compound	space group	functional	result
Sc4IrZn2Al	R-3m	r²SCAN	DOS at the Fermi level (SOC included) 0.51 per eV per atom; cohesive energy including spin-orbit coupling 4.26 eV/atom
Mg3Pt4Si2	C2/m	r²SCAN	CIELAB lightness L* 84; a* (CIELAB colour) 0.00; CIE b* 6; CIELAB chroma 6
Fe3V(PO4)4	Pm	r2SCAN+U	computed lowest direct bandgap 1.28 eV
AgMnVCl6	P-31c	r2SCAN+U shifted to the HSE06 gap	static refractive index n(0) 1.94; ε_inf 3.75; refractive index at a wavelength of 589 nm 2.02; birefringence in the long-wavelength limit 0.024; refractive-index anisotropy at 589 nm 0.030; optical absorption edge at 1 μm⁻¹ (direct transitions only) 2.46 eV